Simulation summary

PBEsol gives silicon replacing tungsten at the pure edge (1/2)⟨111⟩ dislocation in W in Im3̄m (b = 1/2⟨111⟩, line direction ⟨112⟩, slip plane (110), defect spacing of 7.7 Å along the line) a distance of the lowest-energy site from the dislocation core centre of 0.7 Å.